Calculated properties

| Formula | System | Functional | r(Sn-Sn), bond formed, in the product geometry [Å] | d(Sn-H) of the new bond, product [Å] |
|---|---|---|---|---|
| H-covered Ge(001)-2×1 | reaction SnCl2(g) + H* → SnHCl2* (insertion in a surface bond) at a surface Sn atom next to Ge, 2.56 nm² cell | r2SCAN+rVV10 | 2.79 | 1.72 |